Computed values

When the band of the antisymmetric Si-O stretch of O bonded to two Si (the higher in wavenumber of 2 such; one mode per cell) at the reacting site after the step O-H* + O-Si(nPr)Cl2* → (O)2Si(nPr)Cl* + HCl (earlier: Si(nPr)Cl3 binds at O-H and loses Cl as HCl) on amorphous SiO2 with 4.1 OH per nm² (1.5 nm² cell) is calculated with PBEsol (remark: such values missed their lab check in r2SCAN+rVV10; one small patch, and a learned potential made the glass; the product may have lower forms), the harmonic wavenumber is 1024 cm-1.